Computed values

When Si_Al (next to 2 Al and 6 Cu) in monoclinic Ca2Cu7Al3 in P2/m, No. 10 (1 in 6) is calculated with PET-OMat-S (machine-learned potential), the substitution energy E_sub is -0.02 eV. When AlGa5Te6 in Cm is calculated with r2SCAN+rVV10, the atomic volume is 30.6 A^3/atom. We ran HSE on neutral Vac_Sr (8-fold site) in hexagonal Sr4Mg3 in P6/mmm, No. 191 (42-atom cell) and found that its average DOS within approximately ±0.4 eV of the Fermi level is 0.873 states/eV per atom. When Hg_Al in rhombohedral In2CrAlO6 in R3, No. 146 (1 in 4) is calculated with HSE (remark: doubtful: the run may have ended in a false, metastable or unconverged electronic or spin state), the substitution energy E_sub is 9.78 eV. We ran HSE on the (0001) surface of MoIr3 in P63/mmc (6.6 Å film) and found that its average DOS within approximately ±0.2 eV of the Fermi level is 0.427 states/eV per atom. We ran TM on In5NAsPSb2 in Pm and found that its average DOS within approximately ±0.4 eV of the Fermi level is 0.118 states/eV per atom. When orthorhombic Ga3PAs2 in C222, No. 21 is calculated with GGA-PBEsol, the theoretical widest DOS gap near the Fermi level EF is 0.841 eV and the theoretical energy separation between the highest filled and lowest empty states is 0.841 eV. We ran r²SCAN on a (100) film of W2Pt4Ni3 (about 8 Å thick (on the ordered crystal's own axes), with Pd for the outermost Ni) and found that its work function φ is 4.30 eV. We ran GGA-PBEsol on Zr substituting for Sr in Sr3Ta4O12 in Im-3 (1 in 6) (remark: doubtful) and found that its substitution energy E_sub is 4.12 eV. When Au_Ni in CsCl-type NiMn (1 in 16) is calculated with MACE-MPA-0 (machine-learned potential), the substitution energy E_sub is 0.46 eV. When monoclinic Al2B4As3PSb2 in Cm, No. 8 is calculated with PET-OMAD-S (machine-learned potential), the atomic volume is 17.7 A^3/atom. We ran MEAM (force field) on Cr2Co5Ni in I4/mmm and found that its atomic volume is 11.1 A^3/atom.